Calculated properties

We ran HSE06 on r²SCAN geometries on an O atom (bonded to 2 In and 1 Ga at 1.86 to 2.28 Å) in non-crystalline In-Ga oxide of metal composition In:Ga = 2:1 (defect-free, quenched sample 5) (remark: such values missed their lab check; a learned potential made the glass) and found that its electric quadrupole coupling constant C_Q of the O-17 nucleus is 4.85 MHz.
We ran rev-vdW-DF2 with HSE06 band edges on a substitutional Mn impurity at the Al site in ordered Ga0.125Al0.875N (space group Cm) (an ordered alloy, on the 4b site with 4 N neighbours at a mean 1.89 Å, with the pure elements as reservoirs) (remark: not checked against measurements) and found that its ΔHf (EF = E_VBM + Eg/2) is 3.59 eV and its q minimizing the formation energy E_f(q) at EF = Eg/2 above the VBM is 0.00 e.
When the reaction H2(g) + CH3* → H* + CH4(g) (exchange with a surface group; the molecule's H atom bonds to the surface group's C atom, and the rest of the molecule stays on the surface) at a surface Al atom on otherwise clean AlSb(110) (a neighbouring Sb bears H, 1.61 nm² cell) is calculated with transition-state theory on r²SCAN+rVV10 (remark: not checked against measurements), the log₁₀ of the rate of crossing the barrier from the gas, per free site, in s⁻¹, at p = 1 Torr and T = 400 °C is -5.6, the log₁₀ of the rate of crossing the barrier from the gas, per free site, in s⁻¹, at p = 1 Torr and T = 550 °C is -4.0 and the log₁₀ of the rate of crossing the barrier from the gas, per free site, in s⁻¹, at p = 1 Torr and T = 700 °C is -2.9.
We ran PBEsol ΔSCF on r²SCAN+rVV10 geometries on a Cl atom (bonded to Zr; accepting an H bond from N; one of 2 alike) of intact adsorbed ZrCl4 on Si3N4(10-10) (β phase, NH2: 4.5 nm⁻², NH: 4.5 nm⁻²) (coverage 0.76 per nm²) (remark: not checked against measurements) and found that its EB(Cl 2p3/2) − EB(Cl 2p3/2, Cl bonded to Zr in ZrCl4 gas) is -3.26 eV.
When the gas-phase ligand exchange ScCp3 + Al(CH3)3 → Sc(CH3)Cp2 + Al(CH3)2Cp is calculated with ωB97M-V//ωB97X-D3(BJ) (remark: not checked against measurements), the molar Gibbs energy change on reaction at 300 °C and a pressure of 1 bar is 30.6 kJ/mol and the molar Gibbs energy change on reaction at 400 °C and a pressure of 1 bar is 27.4 kJ/mol.
We ran r²SCAN on an O atom (bonded to 3 In; 3.70 Å from the defect) at interstitial H (charge -1; as a hydroxyl; nearest metals In at 2.5 Å, In at 2.7 Å, In at 2.9 Å, In at 2.9 Å and In at 3.1 Å) in amorphous In2O3 (remark: not checked against measurements; a learned potential made the glass; the structure isn't a minimum in HSE06; it may ionize in a larger cell; metals trap two of the electrons, and in HSE06 such forms are almost never as stable as charge +1; without the cell's charged background, about 0.2 eV higher per unit of positive charge; with the core hole its sign may differ) and found that its initial-state O 1s core-level shift (CLS) from the mean O binding energy in the defect-free film is -0.55 eV and its defect-induced initial-state shift in the O 1s binding energy of the same atom is -0.09 eV.
When the vacancy-Cd pair (Vac_Ga–Cd_Ga) in wurtzite GaN (net spin 0 μB at charge 0 and 1 μB at charge -1, in a metastable form at charge -1) is calculated with HISS (remark: the same atoms are lower as another defect; this method missed its lab check), the acceptor ionization energy (−1/0) is 2.24 eV and the (−1/0) level's depth below the conduction band minimum is 1.82 eV.
When an H atom (neighbours Ga at 1.61 Å (which has 3 O), Ga at 1.75 Å (4 O); nearest O at 2.57 and 2.57 Å) at an O vacancy with one H 3.6 Å away (charge -1; as H on metal; the missing O was bonded to 2 Ga and 1 Zn; the metals nearest to the vacant site are Ga at 1.5 Å, Ga at 1.6 Å, Zn at 2.1 Å, Ga at 3.2 Å and Ga at 3.2 Å) in non-crystalline Ga-Zn oxide of metal composition Ga:Zn = 2:1 is calculated with LAK on r²SCAN geometries (remark: such values missed their lab check, which had only other elements; a learned potential made the glass; metals trap two of the electrons; includes a lasting rearrangement of the glass), the C_Q (e²qQ/h) of ²H is 0.092 MHz and the asymmetry parameter of the nuclear quadrupole interaction is 0.25.
We ran r²SCAN ΔSCF on an O atom (neighbours Zn at 1.98 Å (which has 4 O), In at 2.22 Å (5 O), In at 2.27 Å (6 O), In at 2.29 Å (5 O); 2.83 Å from the defect) at interstitial H (charge -1; as H on metal; nearest metals In at 1.7 Å, In at 2.5 Å, In at 3.1 Å, In at 3.3 Å and In at 3.4 Å) in non-crystalline In-Zn oxide of metal composition In:Zn = 5:1 (remark: not checked against measurements; a learned potential made the glass; usually not the lowest form at this charge; includes a lasting rearrangement of the glass; without the cell's charged background, about 0.2 eV higher per unit of positive charge) and found that its XPS chemical shift ΔEb of the O 1s level relative to its mean in the defect-free film is -0.01 eV.
When N2O/m-HfO2(001) (clean surface) (coverage 0.95 per nm², intact) is calculated with r²SCAN+rVV10 (remark: the surface is metastable, as it has a lower form), the deformation energy of the substrate is 1.68 eV, the molecular deformation energy on adsorption is 3.77 eV, the interaction energy between the deformed adsorbate and the deformed surface is -6.21 eV, the non-local van der Waals contribution to the adsorption energy is -0.28 eV, the ΔE_ZPE on adsorption is 0.05 eV and the highest harmonic ν̃ of the adsorbate is 1493 cm⁻¹.
When an O atom (bonded to 3 In and 1 Zn; 3.80 Å from the defect) at an O vacancy holding one H (charge +1; as H on metal; the missing O was bonded to 3 In; nearest metals In at 2.1 Å, In at 2.3 Å, In at 2.5 Å, Zn at 3.4 Å and In at 3.5 Å) in amorphous In-Ga-Zn oxide (In:Ga:Zn = 5:1:6) is calculated with r²SCAN (remark: such values missed their lab check; a learned potential made the glass), the electric quadrupole coupling constant C_Q of the O-17 nucleus is 2.91 MHz and the asymmetry parameter of the nuclear quadrupole interaction is 0.56.
We ran r²SCAN+rVV10 on r²SCAN geometries on cleavage through a sheet of Se on Mo sites in the (100) plane of Mo (space group Im-3m) (2.52 Se per nm² or 1 per 4 primitive cells of the plane, neutral cell, cut between atomic planes 1.58 Å apart) (remark: not checked against measurements; r2SCAN probably overstates the clean faces' magnetism) and found that its change in rigid work of separation per Se atom relative to the pure crystal is -3.40 eV, its critical stress σc for rigid cleavage, estimated at the r²SCAN peak-stress opening is 37.3 GPa and its relative change in peak traction compared with the pure crystal, estimated at the r2SCAN peak opening is -16.4 %.
We ran r²SCAN on InSb (F-43m) with Be on 1.56% of the In sites (2.3×10²⁰ cm⁻³) (periodic array of neutral dopants, at the undoped r2SCAN+rVV10 lattice) (remark: not checked against measurements) and found that its Δ(E_VBM − EF) on switching on spin-orbit coupling for the pristine host in the rigid-band approximation (RBA) at the same p-type carrier density is 0.124 eV.
When a Ga atom (bonded to 4 O; 3.33 Å from the defect) at an O vacancy holding two H (charge 0; as two H on metals; the missing O was bonded to 3 Ga and 1 Zn; nearest metals Ga at 1.7 Å, Ga at 2.0 Å, Ga at 2.4 Å, Zn at 2.7 Å and Ga at 3.5 Å) in non-crystalline In–Ga–Zn oxide with [In]:[Ga]:[Zn] = 1:4:1 is calculated with HSE06 on r²SCAN geometries (remark: such values missed their lab check; a learned potential made the glass), the ⁷¹Ga quadrupolar coupling constant C_Q is 11.2 MHz.
We ran DD-r²SCAN on a substitutional La impurity at the Ca site in calcium fluoride CaF2 (space group Fm-3m) (net spin 0 μB at charge +1 and 1 μB at charge 0) and found that its ΔQ in the one-dimensional configuration coordinate diagram (+1/0) is 2.72 amu^½ Å and its largest single-atom relaxation between charge states +1 and 0 is 0.18 Å.
We ran r²SCAN+rVV10 on r²SCAN geometries on interstitially incorporated Mn in amorphous HfSiO4 (mean over cells' lowest sites) (remark: not checked against measurements; a learned potential made the glass) and found that its (+2/+3) level relative to the valence band maximum is 0.67 eV and its (0/+2) level relative to the valence band maximum is 3.35 eV.
When a substitutional Nb impurity at the Al site in corundum (Al2O3) (charge +1, spin 1/2, about C1 symmetry, nucleus: Al with 6 O at 1.84 to 1.98 Å, 3.29 Å from the atom with the most spin) is calculated with r²SCAN on HSE06 geometries (remark: the isotropic part lacks core polarization), the ²⁷Al isotropic hyperfine coupling constant is 21.8 MHz and the ²⁷Al dipolar hyperfine coupling b (A∥ = a_iso + 2b) is 1.38 MHz.
We ran HSE on a regular Si-Si bond site in the near-interface region of SiO2 on (001)-oriented Si0.75Ge0.25 pseudomorphically strained to Si (1.5 Å into the Si0.75Ge0.25 from interface 1, total charge 0, reaction: Si-Si + H2O → Si-OH + H-Si) (remark: one path at one site in one model; a route with other bond changes is lower; more than one step, with one saddle converged; HSE06 and r2SCAN have different tops; not checked against measurements) and found that its forward barrier height is 2.88 eV and its barrier height for the reverse reaction is 2.82 eV.
When the reaction Rh(cyclo[CH2CH2CHCHCH2CHCHCH])(acac)* → Rh(acac)* + cyclo[CH2CH2CHCHCH2CHCHCH]* on Rh(211) (acac: acetylacetonate) is calculated with harmonic transition-state theory on rev-vdW-DF2 (remark: this method missed its lab check on barriers; an adsorbate's ring lies on the surface, and has nearly left its metal), the log10 of the rate constant of the forward reaction in s⁻¹ at 200 °C is 7.5, the log10 of the rate constant of the forward reaction in s⁻¹ at 300 °C is 8.4 and the log10 of the rate constant of the forward reaction in s⁻¹ at 400 °C is 9.1.
We ran optB86b-vdW on 6-layer WS2 stacked AbA BcB AbA BcB CaC BcB from bottom to top (sites lettered from the bottom, anions in capitals) (remark: not checked against measurements) and found that its site-averaged electrostatic potential difference φ_2 − φ_1 (layers indexed bottom to top) is -48.9 mV, its site-averaged electrostatic potential difference φ_3 − φ_2 (layers indexed bottom to top) is 56.5 mV, its site-averaged electrostatic potential difference φ_4 − φ_3 (layers indexed bottom to top) is -57.2 mV, its site-averaged electrostatic potential difference φ_5 − φ_4 (layers indexed bottom to top) is -56.9 mV and its site-averaged electrostatic potential difference φ_6 − φ_5 (layers indexed bottom to top) is 48.8 mV.
We ran r²SCAN+rVV10 on the etch step (*GeH)(*Si)2SiH + H(g) → (*GeH)(*Si)SiH2 + *Si• (H• breaking the Si-Si back bond) on H-terminated Si0.5Ge0.5(100)-(2×1) with one H per dimer atom (at a site with one Si that starts bonded to H at 1.49, Si at 2.35, Si at 2.36 and Ge at 2.46 Å, whose 2.36 Å bond breaks, 1.22 nm² cell) (remark: one random arrangement of the alloy) and found that its r(Si–H) (newly formed bond, product) is 1.50 Å.
We ran G0W0@ωB97X-D3(BJ)//ωB97X-D3(BJ) on gaseous SnMe3(dmae) (name: (2-dimethylaminoethoxo)trimethyltin) (remark: not checked against measurements) and found that its IE of occupied level 2, numbered from the top with degenerate levels merged is 9.4 eV, its IE of occupied level 3, numbered from the top with degenerate levels merged is 9.8 eV, its IE of occupied level 4, numbered from the top with degenerate levels merged is 10.2 eV, its IE of occupied level 5, numbered from the top with degenerate levels merged is 10.5 eV, its IE of occupied level 6, numbered from the top with degenerate levels merged is 12.5 eV and its IE of occupied level 7, numbered from the top with degenerate levels merged is 13.0 eV.
We ran transition-state theory on r²SCAN+rVV10 on the reaction Mg-O + NH3 → Mg-NH2 + H-O of one molecule with one Mg-O bond in MgSiO3 in the amorphous state (at one 2.19 Å bond picked as typical, with the attacked Mg bonded to 6 O, and the leaving O to 1 Si and 3 Mg at angles of 90°, 90° and 99° to the bond) (remark: not checked against measurements; a learned potential made the glass; other bonds change too; includes the molecule's move from another atom, where it may react more easily; leaves out any barrier to the bond's final parting; a higher saddle may lie on the way; no tunnelling or back reaction) and found that its decadic logarithm of the kinetic prefactor in s⁻¹ with the zero-point vibrational term at 25 °C is 15.7, its decadic logarithm of the kinetic prefactor in s⁻¹ with the zero-point vibrational term at 400 °C is 14.2 and its decadic logarithm of the kinetic prefactor in s⁻¹ with the zero-point vibrational term at 900 °C is 13.9.
When the reaction GaI* + F* + SiI4(g) → GaI2* + SiFI3(g) at the added Ga atom (originally bonded to 6 F) on GaF3(01-12) slab with one more GaF3 unit (2.01 nm² cell) is calculated with HSE06-D3(BJ)//r²SCAN+rVV10 (remark: not checked against measurements), the ligand-uptake reaction energy is -0.95 eV.
We ran r²SCAN with HSE06 band edges on Au in an interstitial position in cubic Dy2O3 (remark: a lower state may be missing; the carriers may be the host's own; a further charge may be stable) and found that its minimum stable charge q_min is -1 e.
We ran HSE on a substitutional Cr impurity at the Sn site in rutile SnO2 (charge +1, spin 1/2, about D2h symmetry, nucleus: Sn with 6 O at 2.05 to 2.15 Å, 3.69 Å from the atom with the most spin, mean of 4 alike) (remark: the ground state is unsure) and found that its Voronoi spin population of the atom is 0.001 electrons, its atomic s spin population ρs (PAW sphere) is 0.001 electrons and its local p-channel spin population (PAW-sphere projection) is 0.001 electrons.
When the band of the antisymmetric C-H stretch of CH3 bonded to N (the higher in wavenumber of 2 such; 2 modes per cell) at the reacting site after the step SiMe3(NMe2) → SiMe3* + NMe2* on bare (110) facet of InP (1.5 nm² cell) is calculated with rev-vdW-DF2 (remark: not checked against measurements; the product may have lower forms), the per-cell infrared absorption intensity for light polarized normal to the surface is 5.1 km/mol.
When Be on Al's site next to Sc on Al's site in wurtzite AlN (space group P63mc) (charge +1, spin 1, about C1 symmetry, nucleus: Be with 3 N at 1.67 to 1.71 Å, part of the defect, 2.57 Å from the atom with the most spin) is calculated with HSE, the ⁹Be isotropic hyperfine interaction constant a is 3.87 MHz, the ⁹Be anisotropic hyperfine parameter b (A∥ = a + 2b) is -0.37 MHz, the CQ(⁹Be) is 1.98 MHz, the nuclear quadrupole coupling asymmetry η is 0.52, the Voronoi spin population of the atom is 0.005 electrons and the atomic s spin population ρs (PAW sphere) is -0.006 electrons.
We ran harmonic transition-state theory on optB88-vdW//rev-vdW-DF2 on the reaction Cu(Me-amd)* → Cu* + Me-amd* on Al-terminated θ-CuAl2(001) precovered with 2.7 CH3CH(CH2)CH3 per nm² (1.46 nm² cell, Me-amd: N,N'-dimethylacetamidinate) (remark: the same calculation in rev-vdW-DF2 missed its lab check on clean surfaces' barriers; the saddle has no imaginary mode on a rigid slab; the surface itself rearranges; the search may have missed a lower arrangement of the layer; may be too fast, as any rise to the separated fragments isn't counted) and found that its log10 of the probability of reaction per impinging gas molecule at 300 °C, provided the layer does not block it is 0.0.
When the reaction Ir(MeCp)(cod)* → Ir(MeCp)* + cod* on Ir(211) precovered with 1.1 (MeCp) per nm² (1.82 nm² cell, cod: 1,5-cyclooctadiene) is calculated with r²SCAN+rVV10//rev-vdW-DF2 (remark: the same calculation in rev-vdW-DF2 missed its lab check on clean surfaces' barriers; DFT didn't follow the whole path; it binds differently on the clean surface; the clean surface's value is doubtful), the transition-state destabilization relative to the clean surface, both energies referenced to the gas (positive = less stable) is 0.75 eV.
When the aqueous cleavage of the Ge-O bond of Ge(GeH3)2(OH)-OGeH3 (a cluster model of germanium's native oxide) by H2O2 (keeping its O-O bond) (3 further explicit waters, etchant at 1 mol/L, associative path) is calculated with LC-ωPBE-D3(BJ)/SMD//B3LYP-D4 (remark: this method missed its lab check), the Gibbs free energy barrier at 25 °C (largest rise from the reactants or any preceding minimum) is 91.8 kJ/mol and the common logarithm of the transition-state theory (TST) rate per bond per second in 1 molar etchant at 25 °C is -3.3.
When gaseous AlCpH (name: (cyclopentadienyl)hydridoaluminium) is calculated with binary-encounter-Bethe (BEB) theory on G0W0 levels//ωB97X-D3(BJ) (remark: not checked against measurements), the ⟨σ_ion v⟩ for Maxwellian electrons at kT_e = 2 eV is 1.3e-15 m³/s, the ⟨σ_ion v⟩ for Maxwellian electrons at kT_e = 3 eV is 6.8e-15 m³/s, the ⟨σ_ion v⟩ for Maxwellian electrons at kT_e = 5 eV is 3.2e-14 m³/s and the ⟨σ_ion v⟩ for Maxwellian electrons at kT_e = 10 eV is 1.3e-13 m³/s.